{"formula": "CIrRh2Y", "sg": "P4/mmm", "xc": "DFT (r2SCAN)", "C 2p electron count per atom (filled states)": 3.2, "band center ε_2p − E_F of occupied C states [eV]": -6.33}
{"formula": "Fe2Hf6N", "sg": "P21/c", "xc": "DFT (r2SCAN)", "absolute local spin moment on Fe including SOC [μ_B]": 1.24}
{"formula": "Sc3MnFe8", "sg": "R3m", "xc": "DFT (r2SCAN)", "density of electronic states at ε_F [per eV per atom]": 1.04}
{"formula": "O8SnSr6", "sg": "Fm-3m", "xc": "DFT (r2SCAN)", "shear modulus [GPa]": 55.5, "elastic modulus [GPa]": 139, "Poisson's ratio ν": 0.25, "mass density [g/cm3]": 4.93, "modulus of hydrostatic compression [GPa]": 92.5, "universal anisotropy factor A_U": 0.04}
{"formula": "CrGe6Mn6", "sg": "P6/mmm", "xc": "DFT (r2SCAN)", "absorption cross section per particle volume (C_abs/V) for a small sphere immersed in water, 400 to 700 nm [μm²/μm³]": 13, "absorption cross section per particle volume (C_abs/V) for a small sphere immersed in water, 700 to 1350 nm [μm²/μm³]": 4.9}
{"formula": "Ir2NiRh", "sg": "C2/m", "xc": "DFT (r2SCAN)", "absorption cross section per particle volume (C_abs/V) for a small sphere immersed in water, 400 to 700 nm [μm²/μm³]": 7.9, "absorption cross section per particle volume (C_abs/V) for a small sphere immersed in water, 700 to 1350 nm [μm²/μm³]": 1.7}
{"formula": "TaVGaC", "sg": "P-6m2", "xc": "DFT (r2SCAN)", "magnetic moment [μB/atom]": 0.00}
{"formula": "CrIrMoNi", "sg": "Pmmm", "xc": "DFT (r2SCAN)", "reflectivity for light of wavelength 450 nm [%]": 67, "reflectivity for light of wavelength 550 nm [%]": 66, "reflectivity for light of wavelength 633 nm [%]": 66, "reflectivity for light of wavelength 650 nm [%]": 66}
{"formula": "Se6Sn5Sr", "sg": "C2/m", "xc": "r2SCAN+rVV10", "Sn 5s electron count per atom (filled states)": 1.9, "occupied Sn 5s band center relative to the valence band maximum [eV]": -6.24, "Sn 5p electron count per atom (filled states)": 1.7, "Se 4p electron count per atom (filled states)": 4.7, "occupied Se 4p band center relative to the valence band maximum [eV]": -3.27}
{"formula": "GeO6TeZn", "sg": "P-31c", "xc": "DFT (r2SCAN)", "energy spacing of the two uppermost valence bands [eV]": 0.00}
{"formula": "Ag3Au2Sc4", "sg": "P-3m1", "xc": "DFT (r2SCAN)", "width of the hyperbolic frequency range [eV]": 0.00, "average imaginary part of the interband relative permittivity (800–2500 nm)": 45}
{"formula": "MnIr2Te6", "sg": "C2/m", "xc": "DFT (r2SCAN)", "m(Mn) [μ_B]": 3.70, "m(Ir) [μ_B]": -0.05}